First-principles data

SiH2Cl2(ads) → SiHCl2(ads) + H(ads) on C54 TiSi2(111) (Si termination, N(CH3)2 precoverage 3.7 nm⁻²), lateral cell area: 1.36 nm² | harmonic transition-state theory on rev-vdW-DF2 (remark: this method missed its lab check on clean surfaces' barriers; the layer rearranges into a higher form than its reference, and a lower one may exist; any barrier to entering the layer is left out) | log10 of the reaction probability per collision from the gas (300 °C, if the layer doesn't block it): -4.1
*H2O → *OH + *H on (CH3)3CN*-precovered Mo(110), 2.9 (CH3)3CN* nm⁻², lateral cell area: 1.75 nm² | harmonic transition-state theory on RPBE//rev-vdW-DF2 (remark: any barrier to entering the layer is left out) | log10 of the reaction probability per collision from the gas (300 °C, if the layer doesn't block it): -6.2
CH3OH* → CH3O* + H* step on ruthenium(0001) carrying 1.9 preadsorbed 1,3-cyclohexadiene (chd) molecules per nm², 1.59 nm² cell, chd: 1,3-cyclohexadiene | harmonic transition-state theory on r2SCAN+rVV10//rev-vdW-DF2 (remark: the same calculation in rev-vdW-DF2 missed its lab check on clean surfaces' barriers; any barrier to entering the layer is left out) | log10 of the reaction probability per collision from the gas (300 °C, if the layer doesn't block it): -1.2
the reaction Ni(Me-amd)2* → Ni(Me-amd)* + Me-amd* on Al/Ni-terminated NiAl(110) precovered with 12.2 Al per nm², 1.64 nm² cell, Me-amd: N,N'-dimethylacetamidinate | harmonic transition-state theory on rev-vdW-DF2 (remark: this method missed its lab check on clean surfaces' barriers; the barrier may be far too high, as the top wasn't joined to the reactant; no saddle, as the path falls straight to the products; may be too fast, as any rise to the separated fragments isn't counted; further bonds break past the saddle) | log10 of the reaction probability per collision from the gas (300 °C): 0.0